{"formula": "Mg1 Se1 Te3 Zn3", "sg": "R3m", "case": "iodine substituting for selenium, 1/4 substitution", "xc": "DFT-r2SCAN", "lattice constant a [Å]": 4.352, "lattice constant c [Å]": 42.29, "mean distance from the doped site to its 4 nearest neighbours [Å]": 2.950, "change in volume per atom [%]": 2.991}